Calculated properties

According to hybrid DFT (HSE06), AgGa4AlSe8 (P-42m) has a calculated minimum direct band gap of 1.721 eV and a harmonic mean of the directional hole effective masses of 0.856 m_e.

According to DFT (PBEsol), LiCaAs (P-6m2, #187) has a wavenumber of the lowest-lying optical phonon at the Brillouin zone centre (negative if imaginary) of 103.2 cm-1.

At the PET-OMAD-S (machine-learned potential) level, Cd4As5P3 (P2) shows a cell volume per atom of 23.6 Å³/atom.

According to LAK, SnPtTe4 (P2/m, #10) (remark: doubtful: it includes the strain energy of another functional's geometry) has an E_f of -0.05 eV atom⁻¹.

At the DFT (PBEsol) level, aluminium orthovanadate (AlVO4) (F-43m, #216) (at p = 6 GPa) shows a calculated minimum direct band gap of 3.776 eV.

At the hybrid DFT (HSE06) level, BaSrWAlO6 (F-43m, #216) shows a cell volume per atom of 11.9 Å³/atom.

At the DFT (PBEsol) level, Pb3Sn2Se4Te (R3m, #160) shows an E_f of -0.46 eV atom⁻¹.

At the TM level, PtCo2NiGe2 (Pmm2) shows a density of states N(E) averaged over approximately EF ± 0.4 eV of 0.727 states/eV per atom, a degree of spin polarisation around EF of -57.20 % and a maximum local spin moment of 1.198 μB.

At the DFT (r2SCAN) level, ordered Fr3SeI0.5Br0.5 (P-6m2, #187) (biaxially strained by -1% in the (0001) plane) shows a cell volume per atom of 58.6 Å³/atom.

According to DFT (PBEsol), MgAlNS (P4/mmm, #123) has a bulk modulus K of 128 GPa.

According to DFT (PBEsol), ZrTi2C (Cmmm) has a cell volume per atom of 15.4 Å³/atom.

According to optB88-vdW, NiSiGe (F-43m, #216) has a bulk modulus K of 115 GPa.